Simulation summary

We ran PET-OMAD-S (machine-learned potential) on Ti2CN in Cmc21 and found that its formation energy is -0.89 eV per atom.